Simulation summary

Pt$_{3}$Al$_{4}$ [C2/m, No. 12] by PBEsol => electronic DOS in a window of about ±0.2 eV centered on the Fermi energy 0.213 states/eV per atom
ordered Ca$_{0.5}$Sr$_{0.5}$TiO$_{3}$ [P4/mmm, No. 123] by r2SCAN => volumetric mass density 4.520 g/cm³, average nearest-neighbour interatomic distance 2.096 angstrom, lattice parameter a 3.886 angstrom, length of lattice vector c 7.769 angstrom, mean distance d$_{avg}$ of the 6 nearest atoms from the Ti site 1.943 angstrom
SnSi3O8 [Cmmm], -1.2% uniaxial strain along [100] by PBEsol (remark: without LO-TO splitting) => highest optical phonon frequency at Γ 898 cm^-1
ordered Sn$_{0.25}$Si$_{0.75}$C [Cm, No. 8] by PET-MAD-S 1.6 (machine-learned potential) => formation energy per atom 0.1 eV/atom